Computed values

germanium (space group Fd-3m) substitutionally doped with arsenic to 6.8×10²⁰ atoms/cm³ (1.56 atomic percent), neutral dopants in a periodic supercell, undoped r2SCAN lattice parameters, without SOC, CBM taken at L | HSE06 on r²SCAN geometries (remark: not checked against measurements) | doped-to-undoped band velocity ratio at the Fermi surface, corrected for supercell band folding 0.97 | unfolded spectral weight at the Fermi level 86 % | relative As weight in the band's Fermi-surface states 6.5 % | wavefunction weight of the undoped band on the replaced atom at k_F 1.6 %
Mo(110) (clean surface), reaction C2H5S* + H2 → EtSH + H* at a full inhibitor layer of ethanethiol (bound by EtSH → C2H5S* + ½ H2; 5.9 per nm²), surface cell area 1.54 nm², p = 10 Pa | transition-state theory on optB88-vdW//r²SCAN+rVV10 (remark: r2SCAN+rVV10 missed its lab check on layers' densities and losses; a higher saddle may lie on the way; an unconfirmed saddle; with estimated vibrations) | log10 of the reaction probability at 250 °C -13.1
unmodified Cu2O (111) surface, ordered monolayer of the phosphonic acid C7H9O3P (R-PO(OH)2 → RPO3H* + H*, R = benzyl, H* on a surface anion), molecules packed at 4.84 per nm², 3 to a cell | r²SCAN+rVV10 on rev-vdW-DF2 geometries (remark: not checked against measurements; a non-stoichiometric surface may be more stable; not every molecule is bonded to the surface; protons moved, so the layer isn't quite the equation's product; includes a rearrangement of the surface) | reaction energy per molecule relative to the uncoated surface and gas-phase molecules (negative = favorable) -2.39 eV
Si(100)-(2×1) with coadsorbed OH and H (one pair per dimer, all OH along one edge of the dimer row), band of the symmetric C-H stretch of CH2 bonded to C and N (the lower in wavenumber of 2 such; one mode per cell) at the reacting site after the step O-H* + Hf(NEtMe)4 → O-Hf(NEtMe)3* + HNEtMe, cell area 1.2 nm² | r²SCAN+rVV10 (remark: the product may have lower forms) | mean internuclear distance r of the bonds taking part in the stretch 1.104 Å | Cartesian harmonic force constant k coupling the two atoms along their bond 26.6 eV/Å²
(-111)-oriented monoclinic ZrO2 after surface hydroxylation (4.5 × 10¹⁴ OH/cm² in bridging sites), Zr atom (in C2H7NOZr; bonded to O and N, and to 3 O of the surface) of the adsorbed product of the step (O)2Zr(NMe2)2* + H2O → (O)2Zr(NMe2)(OH)* + HNMe2 (earlier: Zr(NMe2)4 binds at O-H and loses NMe2 as HNMe2, then the grafted group loses NMe2 as HNMe2 to another O-H), coverage 0.75 × 10¹⁴ cm⁻² | r²SCAN on r²SCAN+rVV10 geometries (remark: the product may have lower forms) | Zr Bader charge (ground state) 2.57 e | Bader charge of Zr with the core hole (hole charge included) 2.62 e | gain in QTAIM electron population of the adsorbate due to the core hole (exaggerates the charge transfer) 0.61
threefold-coordinated Si atom (O_3≡Si•) near the interface of SiO2 on Si(001) (model 4), 3.8 Å into the amorphous SiO2 from interface 1, total charge 0, reaction: Si• + H2 → Si-H + H | RPBE (remark: one path at one site in one model; the same calculation in HSE06 missed its lab check) | IS energy referenced to the separated reactants, neutral dangling bond and gas-phase H2 0.31 eV | saddle-point energy relative to the neutral dangling bond and H2 at infinite separation 0.82 eV | relative energy of the final state (zero: separated neutral dangling bond and H2 gas molecule) 0.74 eV | reaction energy ΔE_r with non-interacting reactants and non-interacting products 0.50 eV
the gas-phase oxidative addition Co(CO)3 + H2 → CoH2(CO)3 | PBE0-D3(BJ)//ωB97X-D3(BJ) (remark: the same calculation in ωB97M-V missed its lab check on transition metals' reaction enthalpies; a species has a lower, rearranged form; the path may end in a higher isomer of the product) | Δ_rH(298 K) 14.1 kJ/mol
hafnon (HfSiO4), nearest-neighbor P_Si–V_O pair, most stable configuration of each charge state | DD-r²SCAN (remark: not checked against measurements) | minimum principal component of the elastic dipole tensor, charge state +1, Fermi level at the valence band maximum (positive for expansion) -10.4 eV | intermediate principal double-force moment of the defect (elastic dipole, positive = expansive), charge +1, Fermi level at the top of the valence band -5.9 eV | largest elastic dipole eigenvalue at charge +1, Fermi energy at the valence-band maximum (positive if the lattice expands) -3.5 eV
amorphous In-Ga-Zn oxide (In:Ga:Zn = 3:1:1), Ga atom (bonded to 4 O at 1.79 to 1.90 Å) (the higher in coupling of 2 such), defect-free, quenched sample 4 | LAK on r²SCAN geometries (remark: such values missed their lab check; a learned potential made the glass) | ⁷¹Ga quadrupole coupling C_Q (eQV_zz/h) 19.3 MHz
amorphous carbon-doped silicon oxide (SiCOH) with a methyl/Si molar ratio of two thirds (represented by Si27C18O45H54), reaction Si-O + CH3OH → Si-OCH3 + H-O of one molecule with one Si-O bond, at one 1.63 Å bond picked for a low transition state and for a low product, with the attacked Si bonded to 4 O, and the leaving O to 2 Si at an angle of 126° to the bond, in the product | r²SCAN+rVV10 (remark: the glass is a bond-switching model) | distance of the departing oxygen atom from the attacked silicon atom 3.54 Å | distance between the attacked Si and the O of the molecule 1.63 Å | interatomic distance between the reacting molecule's O and the migrating H 2.09 Å | O···H distance (leaving atom to transferred atom) 0.97 Å
one Na atom on an ideal, vacancy-free InSe ML membrane (freestanding), at its landing site | r²SCAN+rVV10 | atoms-in-molecules (AIM) charge on Na 0.88 e | shortest Na-Se distance 2.90 Å
Ta ad-cluster of 6 atoms on Ir(111), lowest-lying isomer found, unreacted with the support | r²SCAN+rVV10 (remark: this method missed its lab check; a larger cell may hold a lower, longer shape; the program warned about an electronic state) | E_b = [n E_adatom/slab − E_cluster/slab − (n − 1) E_slab]/n -0.27 eV | adatom detachment energy (one atom, final state an isolated adatom) -0.12 eV | energy per atom above the bulk-metal reference 0.24 eV | cluster binding energy per atom with respect to atoms in vacuum (> 0 if bound) 8.06 eV | E_frag (3 + 3 atoms, fragments adsorbed) 0.42 eV